Calculations on Ba2TiMoS6 in P-3m1 with MACE-MPA-0 (machine-learned potential) yield a formation energy of -1.42 eV/atom.
Calculations on IrAl3 in Pmm2, orthorhombic with r²SCAN+rVV10 yield a density of states within about 0.2 eV of the Fermi level of 0.207 states/eV per atom, a mean Fermi velocity of 5.039 10⁵ m/s, a shear modulus (Hill average) of 61.57 GPa, a Young's modulus (Hill average) of 164.6 GPa, a Poisson's ratio (Hill average) of 0.336 and a longitudinal speed of sound in a polycrystal of 5.601 km/s.